{"formula": "amorphous SiO2 with 4.1 OH per nm²", "case": "reaction O-H* + Al(iBu)3 → O-Al(iBu)2* + isobutane (Al(iBu)3 = triisobutylaluminium) at a full inhibitor layer of (dimethylamino)trimethylsilane (bound by SiMe3(NMe2) + H* → SiC3H9* + C2H7N; 2.8 per nm²), less one molecule per cell,, 1.45 nm² cell, gas at 10 Pa", "xc": "transition-state theory on rev-vdW-DF2//r2SCAN+rVV10", "remark": "not checked against measurements; one patch of a glass that a learned potential made; the slab has a lower form; with estimated vibrations", "Arrhenius activation energy referenced to the adsorbed state at 250 °C [eV]": 0.68, "common logarithm of the forward reaction rate coefficient (per second, from the adsorbed state) at 250 °C": 6.5, "common logarithm of the rate coefficient for the reverse process (per second) at 250 °C": -9.7, "log10 of the reaction probability per surface collision at 250 °C": -6.2}
{"formula": "TiN(100) (clean surface)", "case": "Mo(CO)6 adsorbed on a full inhibitor layer of trimethoxy(propyl)silane (bound by Si(nPr)(OMe)3 → SiC5H13O2* + CH3O*; 1.7 per nm²), 1.78 nm² cell", "xc": "rev-vdW-DF2//r2SCAN+rVV10", "remark": "not checked against measurements", "adsorption energy for molecular (undissociated) adsorption, negative if favorable [eV]": -0.40}
{"formula": "bare Cu(111)", "case": "(1-ethyl-1,4-cyclohexadiene)(ethylbenzene)ruthenium adsorbed on a full inhibitor layer of butanethiol (bound by BuSH → C4H9S* + ½ H2; 6.1 per nm²), less one molecule per cell,, 1.48 nm² cell", "xc": "transition-state theory on optB88-vdW//r2SCAN+rVV10", "remark": "not checked against measurements; with estimated vibrations", "log10 k_des (k_des in s⁻¹) for desorption of the intact molecule at 150 °C": 9.5, "log10 k_des (k_des in s⁻¹) for desorption of the intact molecule at 250 °C": 11.3, "log10 k_des (k_des in s⁻¹) for desorption of the intact molecule at 350 °C": 12.6}
{"formula": "clean (110) facet of W", "case": "reaction [C4H9S]* + LaCp3 → C5H5* + [C4H9S]La(C5H5)2 (LaCp3 = tris(cyclopentadienyl)lanthanum) at a full inhibitor layer of butanethiol (bound by BuSH → C4H9S* + ½ H2; 6.1 per nm²), 1.48 nm² cell", "xc": "optB88-vdW//r2SCAN+rVV10", "remark": "not checked against measurements; an inhibitor lifts off the surface, over an unknown barrier; from a constrained structure, not a true saddle", "E_TS − E(separated reactants) [eV]": 7.29, "E_a from the adsorbed state [eV]": 8.11}
{"formula": "bare Ru(0001)", "case": "reaction Al(iBu)3 → C12H26Al* + H* (by C-H scission; Al(iBu)3 = triisobutylaluminium) at a full inhibitor layer of butanethiol (bound by BuSH → C4H9S* + ½ H2; 5.7 per nm²), less one molecule per cell,, 1.57 nm² cell", "xc": "rev-vdW-DF2//r2SCAN+rVV10", "remark": "not checked against measurements; an unconfirmed saddle", "E_TS − E(separated reactants) [eV]": 0.28, "E_a from the adsorbed state [eV]": 0.98, "transition-state destabilization by the inhibitor (positive if raised), inhibited minus uninhibited surface at their respective best sites [eV]": 2.47}
{"formula": "product state of Mo(cht)(CO)3 → Mo(cht)(CO)2* + CO on amorphous HfO2 with 6.7 OH per nm²", "case": "reaction Mo(cht)(CO)2* + H2 → Mo(cht)(CO)2(H2) (which leaves the surface), 1.19 nm² cell, gas at 10 Pa", "xc": "transition-state theory on rev-vdW-DF2//r2SCAN+rVV10", "remark": "not checked against measurements; a higher saddle may lie on the way; one patch of a glass that a learned potential made; the precursor's own reaction is doubtful; the reference surface relaxed to a lower form; the surface rearranged as it relaxed", "Arrhenius activation energy referenced to the adsorbed state at 250 °C [eV]": 0.75, "common logarithm of the forward reaction rate coefficient (per second, from the adsorbed state) at 250 °C": 4.5, "common logarithm of the rate coefficient for the reverse process (per second) at 250 °C": 6.8, "log10 of the reaction probability per surface collision at 250 °C": -8.8}